Simulation summary

When substitutional iodine on the selenium site (I_Se) (site 3 of 4) in W3VSe8 (tungsten vanadium selenide) (P-6m2, No. 187) (1-in-24 replacement) is calculated with PET-OMat-S (machine-learned potential) (remark: doubtful: it includes the strain energy of another functional's geometry), the substitution energy E_sub is 1.59 eV. When the (10-10) surface of Zr-Ga-Al compound Zr6Ga2Al (P-62m, No. 189) (film thickness 19.5 Å) is calculated with HSEsol, the DOS near EF (about ±0.2 eV) is 0.932 states/eV per atom.